First-principles data

formula & symmetry & system & functional & volume [Å³/atom] \\
\hline
At1 I3 N4 Zr4 & P$\bar{1}$ & - & r²SCAN+D3(BJ) & 25 \\
Ba2TiBiSe6 & R-3 & - & GGA-PBEsol & 28 \\
Ni1 Ru3 W2 & Cm & (100) biaxial strain, ε = +2.4% & r²SCAN & 14 \\
Fe1 Mn1 Nb1 & Imma & - & r²SCAN & 13 \\
Ag1 Al1 O4 Pb1 & I$\bar{4}$ & - & r²SCAN & 17 \\
CoPtNi2Si4 & Pm & -2% uniaxial strain along [100] & r²SCAN & 13 \\
BaCa6 & R-3 & - & GGA-PBEsol & 42 \\
Pt4RhCu5 & C2/m & - & BEEF-vdW & 14 \\